Computed values

Within r²SCAN, AlPt2SrTi (I-4m2) (remark: metallic, and in good metals electrons carry most of the heat) is found to have an electronic thermal conductivity by Wiedemann Franz at 300 K of 9.2 W/(m K), a bulk over shear modulus of 3.42, a longitudinal sound speed of 4.02 km/s, a transverse sound speed of 1.84 km/s, a mean sound speed of 2.07 km/s, a Debye temperature of 227 K and a minimum lattice thermal conductivity of 0.58 W/(m K).